DFT results

- LiNbO3-type zinc metagermanate (R3c), +1% (0001) biaxial strain: DFT (PBEsol) conduction-band effective mass 0.21 m₀
- indium germanate (In2Ge2O7) (Fd-3m), +2.4% (001) biaxial strain: DFT (PBEsol) conduction-band effective mass 0.16 m₀
- In3AlO6 (R3), +1.5% uniaxial strain along [1-100]: DFT (PBEsol) conduction-band effective mass 0.20 m₀
- ZrSi5N8 (I-4), +1.5% (001) biaxial strain: GFN1-xTB (tight binding) conduction-band effective mass 4.53 m₀